Computed values

crystal & space group & case & method & remark & result & experiment \\
\hline
theta-CuAl$_2$ & - & sodium replacing aluminum, with 6.25% sodium & MS-PBEl & - & density of states within about 0.4 eV of the Fermi energy 0.342 states/eV per atom & - \\
AlNb$_2$C MAX phase & - & cadmium replacing aluminum, with 12.5% cadmium & r²SCAN+SOC & - & density of states within about 0.4 eV of the Fermi energy 0.364 states/eV per atom & - \\
intermetallic MgZr$_{12}$Al$_3$ & P4/mmm & germanium replacing aluminum (site 1 of 2), 1/6 substitution & r2SCAN & - & density of states within about 0.4 eV of the Fermi energy 0.872 states/eV per atom & - \\
intermetallic Cu$_2$Al$_3$ & P$\bar{3}$m1 & tantalum replacing aluminum (6-fold site), 1/27 substitution & HSE06 & - & density of states within about 0.4 eV of the Fermi energy 0.262 states/eV per atom & - \\
cobalt silicide Co$_3$Si & P6$_3$/mmc & arsenic replacing silicon, 1/6 substitution & r²SCAN-L & - & density of states within about 0.4 eV of the Fermi energy 1.250 states/eV per atom & - \\
hafnium zirconium tin nitride HfZr$_3$Sn$_2$N$_2$ & P3m1 & - & PBEsol & doubtful & density of states within about 0.4 eV of the Fermi energy 0.471 states/eV per atom & - \\
ScHfIrCu & F-43m & Ti substituting for Hf, 1 in 8 & BEEF-vdW & - & density of states within about 0.4 eV of the Fermi energy 0.705 states/eV per atom & - \\
calcium lanthanum palladium germanide CaLaPd$_4$Ge$_2$ & P$\bar{6}$m2 & - & HSE06 & - & density of states within about 0.4 eV of the Fermi energy 0.460 states/eV per atom & - \\
CaAu2Ge2 & I4/mmm & neutral Ca-on-Au antisite, 25-atom cell & HSE06 & - & density of states within about 0.4 eV of the Fermi energy 0.248 states/eV per atom & - \\
intermetallic Pd$_{12}$AgSn$_3$ & P4/mmm & cadmium replacing tin (site 1 of 2), 1/6 substitution & PBEsol & - & density of states within about 0.4 eV of the Fermi energy 0.764 states/eV per atom & - \\
MoSi7C8 & I-4m2 & neutral C-on-Si antisite (site 2 of 2), 32-atom cell & r2SCAN & - & density of states within about 0.4 eV of the Fermi energy 0.083 states/eV per atom; spin polarization near E$_F$ 42.90 %; net spin magnetic moment per cell 3.978 μ_B; maximum atom-resolved spin moment 1.115 μ_B & - \\
Fe3CoNi12 & P4/mmm & Cu substituting for Ni (site 1 of 5), 8.33% Cu & LDA & - & density of states within about 0.4 eV of the Fermi energy 1.153 states/eV per atom; spin polarization near E$_F$ -64.34 %; net spin magnetic moment per cell 16.57 μ_B; maximum atom-resolved spin moment 2.739 μ_B & - \\
dititanium carbide & I4$_1$/amd & - & MGGAC & - & density of states within about 0.4 eV of the Fermi energy 0.498 states/eV per atom & - \\
Cr2Pd9Sb & P4/mmm & neutral Pd vacancy (site 4 of 4), 24-atom cell & HSE06 & - & density of states within about 0.4 eV of the Fermi energy 0.485 states/eV per atom; spin polarization near E$_F$ 20.16 %; net spin magnetic moment per cell 14.46 μ_B; maximum atom-resolved spin moment 3.675 μ_B & - \\
Zr4IrGa & P4/mcc & neutral Zr-on-Ga antisite, 24-atom cell & OFR2 & - & density of states within about 0.4 eV of the Fermi energy 1.157 states/eV per atom & - \\
vanadium disilicide & I4/mmm & - & optB88-vdW & - & density of states within about 0.4 eV of the Fermi energy 0.440 states/eV per atom & - \\
intermetallic Sc$_2$MnNi$_3$ & P6$_3$/mmc & - & r2SCAN & - & density of states within about 0.4 eV of the Fermi energy 0.653 states/eV per atom; spin polarization near E$_F$ -17.03 %; maximum atom-resolved spin moment 3.437 μ_B & - \\
Y$_3$PSb$_2$ & Fmmm & - & LDA & - & density of states within about 0.4 eV of the Fermi energy 0.140 states/eV per atom & - \\
intermetallic SrAu$_4$Zn$_6$ & P$\bar{6}$m2 & - & r²SCAN+D3(BJ)-ATM & - & density of states within about 0.4 eV of the Fermi energy 0.349 states/eV per atom & - \\
intermetallic FePt$_3$ & P4/mmm & - & HSE12 & - & density of states within about 0.4 eV of the Fermi energy 0.428 states/eV per atom; maximum atom-resolved spin moment 3.989 μ_B & FePt3 (Cu3Au type, Pm-3m): ordered moment 3.3 μB (for Fe, atomically ordered, neutron diffraction) \\
intermetallic Ti$_3$Pd$_5$ & P4/mmm & arsenic replacing titanium (next to 10 Pd and 4 Ti), with 16.7% arsenic & PBEsol & - & density of states within about 0.4 eV of the Fermi energy 0.759 states/eV per atom & - \\
hafnium zirconium titanium silicide HfZrTi$_2$Si$_8$ & Pmm2 & neutral zirconium antisite on the hafnium site, 48-atom host supercell & r2SCAN & - & density of states within about 0.4 eV of the Fermi energy 0.255 states/eV per atom & - \\
intermetallic La$_8$Ru$_3$Pt$_2$ & P$\bar{1}$ & - & optB88-vdW & - & density of states within about 0.4 eV of the Fermi energy 0.686 states/eV per atom & - \\
HfTaVSi6 & P2 & Sc substituting for Ta, 1 in 4 & HISS & - & density of states within about 0.4 eV of the Fermi energy 0.224 states/eV per atom & - \\
intermetallic Ta$_5$MoIr$_6$ & Cm & closely spaced impurity pair & SCAN+rVV10 & - & density of states within about 0.4 eV of the Fermi energy 0.671 states/eV per atom & - \\
strontium lanthanum vanadium oxide SrLaVO$_4$ & Cmcm & - & PBEsol & - & density of states within about 0.4 eV of the Fermi energy 0.335 states/eV per atom; spin polarization near E$_F$ 53.74 %; maximum atom-resolved spin moment 1.270 μ_B & - \\
gray tin (tin) & - & substitutional nickel atom, 1/32 substitution & HSE06 & - & density of states within about 0.4 eV of the Fermi energy 0.236 states/eV per atom & - \\
lanthanum nickel nitride LaNiN & P4$_2$/mmc & - & HSE12s & - & density of states within about 0.4 eV of the Fermi energy 0.107 states/eV per atom & - \\
intermetallic Ir$_{16}$NiPt & C2/m & - & SOGGA & - & density of states within about 0.4 eV of the Fermi energy 1.052 states/eV per atom & - \\
intermetallic IrCo$_2$Al$_3$ & P4/mmm & indium replacing iridium, 1/4 substitution & HSE06 & - & density of states within about 0.4 eV of the Fermi energy 0.208 states/eV per atom; spin polarization near E$_F$ 3.57 %; maximum atom-resolved spin moment 1.170 μ_B & - \\
intermetallic V$_9$MoW & Cm & - & vdW-DF3-opt2 & - & density of states within about 0.4 eV of the Fermi energy 1.364 states/eV per atom; mixing energy relative to V$_9$Mo$_2$ and V$_9$W$_2$ in the C2/m structure 0.655 meV per atom & - \\
AuNb$_4$SiC$_2$ & P$\bar{6}$m2 & nitrogen replacing carbon, 1/8 substitution & AM05 & - & density of states within about 0.4 eV of the Fermi energy 0.493 states/eV per atom & - \\